DFT results

## interface between OsO2 and 4H-SiC (000-1)
r²SCAN results
interface energy: -3.20 J/m²

## largely disordered PbTa on amorphous HfO2 with 2 O/nm² between them
r2SCAN with HSE06 band edges results
remark: a learned potential made the glass; doubtful
hole barrier: 3.755 eV

## Cm ScAl3N4(010) [wurtzite (11-20)] on Cmc21 Si2N2O(100)
r2SCAN+rVV10 with HSE06 band edges results
valence offset (film less substrate): 1.25 eV
conduction offset (film less substrate): -0.36 eV

## TaGe2 on Ge(111)
r2SCAN with HSE06 band edges results
electron barrier: 0.67 eV
hole barrier: -0.01 eV

## crystalline IrMo on amorphous HfO2 with 4.5 O/nm² between them
r²SCAN results
remark: a learned potential made the glass; this method failed its lab check
effective work function: 4.854 eV

## trigonal BaZnO2 (10-10)/cubic NaI (110)
r2SCAN+rVV10 with HSE06 band edges results
valence offset (film less substrate): -0.01 eV
conduction offset (film less substrate): -0.49 eV

## tetragonal TiAl (001) on hexagonal AuSn (10-10)
r2SCAN+rVV10 results
work of separation: 3.56 J/m²
shortest distance across: 2.77 Å
contact potential: 0.24 eV

## cubic InAs (110)/tetragonal ZnSnAs2 (110)
r2SCAN+rVV10 results
remark: not checked against measurements
valence offset (film less substrate): -0.10 eV
conduction offset (film less substrate): -0.35 eV

## interface between HfRh3 and AlSb (001)
r²SCAN results
interface energy: -0.04 J/m²

## Hg0.4375Zn0.1875Cd0.375S/Ge heterojunction on Ge(110)
HSE06 with spin–orbit coupling results
remark: this method failed a lab check: barrier for electrons
electron barrier from the first layer into the second: 0.750 eV

## In0.375Al0.625As/AlAs0.5Sb0.5 on InP(110)
HSE06 with spin–orbit coupling results
electron barrier from the first layer into the second: 0.236 eV
hole barrier from the first layer into the second: -0.274 eV
calculated first layer's gap: 1.559 eV
calculated second layer's gap: 1.520 eV

## NiSi2(001)/Si(001) interface with N substituted for Si, areal density 1.69 × 10¹⁴ cm⁻²
r²SCAN results
remark: another sort of site lies lower; a nearly equal site gives another shift; an idealized interface; this method failed its lab check
segregation energy (from the interior of Si): -0.59 eV
segregation energy (from the interior of NiSi2): -1.13 eV
partition energy (inside NiSi2 less inside Si): 0.54 eV
shift of the electron barrier (doped less clean): 0.07 eV

## Au(111) on TaB(111) (CrB structure)
r2SCAN+rVV10 results
work of separation: 2.80 J/m²
contact angle: 0 degrees
spacing: 2.19 Å

## rhombohedral Pd20Te7 (11-20) on monoclinic Ta2O5 (110)
r2SCAN+rVV10 results
shortest distance across: 2.18 Å
interface dipole: 0.13 eV

## Al0.25Ga0.75As0.25Sb0.75/AlSb heterojunction on AlSb(001)
HSE06 with spin–orbit coupling results
electron barrier from the first layer into the second: 0.624 eV
hole barrier from the first layer into the second: 0.339 eV
calculated first layer's gap: 0.580 eV
calculated second layer's gap: 1.543 eV

## Ni(001) on Al2O3(100) (β-gallia structure)
r2SCAN+rVV10 with HSE06 band edges results
electron barrier: 2.44 eV
experimental value: Ni on Al2O3: Schottky barrier for electrons = 3.5 eV (approximate, MOCVD film on GaN, reverse bias -1 V, thermal I-V activation energy)

## β-(AlxGa1−x)2O3 (x = 0.125)/β-(AlxGa1−x)2O3 (x = 0.75) heterojunction on β-Al1.5Ga0.5O3(010)
a dielectric-dependent hybrid with spin–orbit coupling results
remark: this method failed a lab check: barrier for holes
hole barrier from the first layer into the second: 0.200 eV

## MgS/ZnS0.4375Te0.5625 on GaAs(001)
HSE06 with spin–orbit coupling results
electron barrier from the first layer into the second: -0.199 eV
hole barrier from the first layer into the second: -2.353 eV
calculated first layer's gap: 4.534 eV
calculated second layer's gap: 1.982 eV

## interface between Nb3Sb and 6H-SiC (000-1)
r2SCAN with HSE06 band edges results
remark: this method failed its lab check
electron barrier: 1.14 eV
hole barrier: 1.77 eV

## TiO2 (110) (P4_2/mnm) on cubic CdTe (110)
r2SCAN+rVV10 results
work of separation: 0.56 J/m²
shortest distance across: 2.36 Å
interface dipole: 0.09 eV

## film of crystalline ZrAlN2 on a-HfSiO4, with 7 O/nm² at the interface
r²SCAN results
remark: a learned potential made the glass
work function of the parted electrode: 5.297 eV

## trigonal Te (10-10) on cubic VFeSb (100)
r2SCAN+rVV10 results
work of separation: 1.95 J/m²
shortest distance across: 2.57 Å
interface dipole: 0.90 eV

## hexagonal Ti5Si3 (10-10) on tetragonal In2S3 (001)
r2SCAN+rVV10 results
shortest distance across: 2.33 Å
interface dipole: -1.14 eV

## interface between YB2 and c-BN (001)
r²SCAN results
interface energy: 3.23 J/m²

## Ti (0001)/1L-SnS contact
r2SCAN+rVV10 with HSE06 band edges results
remark: the sheet didn't stay whole; this method failed a lab check: a barrier's change between two contacts, against spectra
electron barrier: 1.034 eV
hole barrier: 1.104 eV

## interface between TaAl3 and β-Ga2O3 (-201)
r²SCAN results
interface energy: -2.33 J/m²

## Co(0001) on Al2SiO5(001) (andalusite structure)
r2SCAN+rVV10 results
remark: this method failed a lab check: a work of adhesion's change between two substrates
work of separation: 0.97 J/m²
work of adhesion (at most twice the metal's surface energy): 0.97 J/m²
contact angle: 128 degrees

## interface between TiCr2 and CdS (10-10)
r2SCAN with HSE06 band edges results
remark: this method failed its lab check
electron barrier: 0.31 eV
hole barrier: 1.85 eV

## InP1−xSbx (x = 0.0625)/Al0.25Ga0.75P0.1875Sb0.8125 heterojunction on InP(001)
HSE06 with spin–orbit coupling results
electron barrier from the first layer into the second: 0.698 eV
hole barrier from the first layer into the second: -0.762 eV
calculated first layer's gap: 1.113 eV
calculated second layer's gap: 1.048 eV

## Cu(111) on TiO2(110) (brookite structure)
r2SCAN+rVV10 results
spacing: 1.93 Å

## interface between TaB2 and F-terminated diamond (110)
r2SCAN with HSE06 band edges results
remark: this method failed its lab check
electron barrier: 0.94 eV
hole barrier: 4.35 eV

## I-42d CuAlSe2(101) on I-42d CuInSe2(101), fit 2
r2SCAN+rVV10 results
work of separation: 0.61 J/m²
shortest distance across: 2.34 Å
interface dipole: -0.17 eV